Calculated properties

Calculations on matlockite-type SrFCl with PBE+D3 yield an electron effective mass m* of 0.54 m0.
With LDA, we obtain for YScGa2N4 (space group No. 99) (remark: doubtful) an electron effective mass m* of 0.24 m0.
With PW91, we obtain for BeTe (space group F-43m) an electron effective mass m* of 0.36 m0.
When CdS (P63mc) at ambient pressure is measured, the electron mass is 0.2 m_e (300 K). Calculations on wurtzite CdS (space group No. 186) (under 6 GPa pressure) with PBE yield an electron effective mass m* of 0.14 m0.
Calculations on GaAl2N3 (space group No. 139) (under biaxial strain of -0.75% in the (100) plane) with PBE yield an electron effective mass m* of 0.45 m0.
Calculations on Cs3LiF4 (space group Pm-3m) with optB88-vdW yield an electron effective mass m* of 0.55 m0.
With LDA, we obtain for KSnP (space group P63mc) an electron effective mass m* of 0.31 m0.
With rSCAN, we obtain for ordered In0.25Al0.75P (space group No. 115) (remark: doubtful) an electron effective mass m* of 0.33 m0.
Calculations on rocksalt NaBr (under biaxial strain of -0.5% in the (110) plane) with SCAN yield an electron effective mass m* of 0.33 m0.
Calculations on rock-salt BaTe (space group Fm-3m) (+2% biaxial strain in the (001) plane) with r2SCAN (remark: doubtful) yield an electron effective mass m* of 0.40 m0.
When unstrained KTaO3 (perovskite, Pm-3m) is measured, the electron mass is 0.8 m_e (density-of-states, Seebeck coefficient). With rSCAN, we obtain for KTaO3 (space group Pm-3m) (-3.6% biaxial strain in the (001) plane) an electron effective mass m* of 0.39 m0.
Calculations on Mg2SiGeO6 (space group No. 146) with rSCAN yield an electron effective mass m* of 0.42 m0.